cubic Li$_{2}$AgAs (lithium silver arsenide) (space group F-43m) by HSE06 hybrid DFT → formation energy -0.53 eV per atom
hexagonal TaNiP$_{2}$ (tantalum nickel phosphide) (space group P6$_{3}$/mmc) by r2SCAN meta-GGA → net magnetic moment 0.00 μB per atom
SnI2Cl6 (space group C2/m) by optB86b-vdW → theoretical band gap 0.86 eV
trigonal Ca$_{3}$Zr$_{2}$TiO$_{9}$ (calcium zirconium titanium oxide) (space group P3c1), gap: HSE06 by the Bethe-Salpeter equation (on r2SCAN's bands) → binding energy of the lowest singlet exciton by the Bethe-Salpeter equation 1.128 eV, height of the first bright exciton above the lowest singlet 317 meV, separation of the lowest singlet from the first that isn't dark 216 meV, total oscillator strength of the first bright exciton 0.14 per nm³, best-polarised oscillator strength of the first bright exciton 0.2 per nm³, height of the lowest singlet exciton above the lowest triplet 194.1 meV
tetragonal sodium lithium sulfate (NaLiSO$_{4}$) (space group I-4) by r2SCAN meta-GGA → density 2.52 g/cm³, energy above competing phases 24 meV/atom, cohesive energy 4.41 eV/atom [lab value: NaLiSO4 (hexagonal, P31c): density = 2.54 g/cm³]
rhombohedral Sn$_{3}$(BO$_{3}$)F$_{3}$ (space group R3) by r2SCAN+rVV10 → density 5.03 g/cm³, energy above competing phases 135 meV/atom, cohesive energy 4.85 eV/atom
rhombohedral PdAgH$_{2}$ (palladium silver hydride) (space group R-3m) by DFT (PBEsol) → density 9.14 g/cm³, states at Fermi level 0.14 per eV per atom
monoclinic CaLuO(BO$_{3}$) (space group P2$_{1}$/m) by r2SCAN meta-GGA → volume 12.7 Å³ per atom
cubic Sc$_{2}$Os$_{6}$C (scandium osmium carbide) (space group Fm-3m) by DFT-LDA → formation energy -0.04 eV per atom
monoclinic RbB$_{2}$F$_{7}$ (space group Cm) by r2SCAN meta-GGA → volume 16.0 Å³ per atom
monoclinic caesium metaarsenite (CsAsO$_{2}$) (space group Pc) by r2SCAN+rVV10 → density 4.54 g/cm³, energy above competing phases 10 meV/atom, cohesive energy 4.04 eV/atom
PtGaSe (space group P21/c) by r2SCAN meta-GGA → density 10.14 g/cm³, energy above competing phases 2 meV/atom
orthorhombic AcBiBr (actinium bismuth bromide) (space group Cmcm), wavelength: 633, thickness: 10 by r2SCAN, from the optical spectrum → plasma energy of the free electrons 3.40 eV
monoclinic CsLiF$_{2}$ (cesium lithium fluoride) (space group C2/c) by r2SCAN meta-GGA → density 4.17 g/cm³, energy above competing phases -5 meV/atom, cohesive energy 4.02 eV/atom
monoclinic Cs$_{2}$KSc$_{3}$Hf$_{2}$S$_{10}$ (space group Cm) by r2SCAN+rVV10 → density 3.88 g/cm³, energy above competing phases -3 meV/atom, cohesive energy 5.31 eV/atom
cubic PtSbTe (space group P2$_{1}$3) by r2SCAN+rVV10 → formation energy -0.43 eV per atom
monoclinic Sr$_{2}$(CO$_{3}$)(SeO$_{3}$) (space group P2$_{1}$/m) by DFT (PBEsol) → theoretical band gap 4.59 eV
hexagonal Ba$_{3}$(BO$_{3}$)As (space group P6$_{3}$/mmc) by HSE06 hybrid DFT → theoretical band gap 2.29 eV
D022 NbPd$_{3}$ by r2SCAN, from the Fermi surface → mean plasma frequency 4.53 eV
cubic MgPd$_{4}$Ga$_{3}$ intermetallic (space group Im-3m) by r2SCAN, for the best-conducting or the mean polarisation → energy of the lowest plasmon for the best-conducting or the mean polarisation 12.95 eV
rhombohedral Hf$_{2}$NbP$_{2}$N (space group R3m) by r2SCAN meta-GGA → density 9.65 g/cm³, energy above competing phases 66 meV/atom, cohesive energy 6.54 eV/atom, states at Fermi level 0.05 per eV per atom
trigonal SnTa$_{2}$O$_{6}$ (tin tantalum oxide) (space group P-31m) by r2SCAN+rVV10 → net magnetic moment 0.00 μB per atom
rhombohedral La$_{2}$GeI$_{2}$ (space group R-3m) by r2SCAN+rVV10 → formation energy -1.49 eV per atom
trigonal Sn$_{2}$(BO$_{3}$)I (space group P321) by r2SCAN, static, by perturbation theory → powder's static d 0.52 pm/V, largest static d for like polarisations 0.75 pm/V
cubic Nb$_{4}$C$_{3}$ (niobium carbide) (space group Pm-3m) by r2SCAN+rVV10 → density 7.73 g/cm³, energy above competing phases 177 meV/atom, cohesive energy 7.69 eV/atom, states at Fermi level 0.60 per eV per atom
AgCuSb2S4 (space group Pmn21) by r2SCAN+rVV10 → density 5.16 g/cm³, energy above competing phases 16 meV/atom
B2C2O7 (space group R32) by HSE06 hybrid DFT → theoretical band gap 6.68 eV
LaRh3B2 (space group P6/mmm) by anisotropic Eliashberg theory in r2SCAN → superconducting temperature by anisotropic Eliashberg theory in r2SCAN 7.6 K [lab value: superconducting temperature = 2.82 K (CaCu5 type)]
triclinic C$_{2}$H$_{4}$O$_{2}$N$_{2}$ (space group P-1) by r2SCAN+D4 → density 1.77 g/cm³, energy above competing phases 54 meV/atom
orthorhombic Li$_{2}$HgOBr$_{2}$ (space group Cmc2$_{1}$) by r2SCAN+rVV10 → hydrostatic piezoelectric coefficient 5.8 pC/N, least principal strain coefficient in a field along the polar axis -11.5 pC/N, largest piezoelectric shear coefficient 20.7 pC/N, largest coupling of a shear thickness vibration 6.2 %
rhombohedral Sn$_{3}$WO$_{6}$ (tin tungsten oxide) (space group R3) by DFT (PBE) → formation energy -1.45 eV per atom
orthorhombic LiHg$_{2}$S$_{2}$I (space group Cmc2$_{1}$) by r2SCAN meta-GGA → volume 27.8 Å³ per atom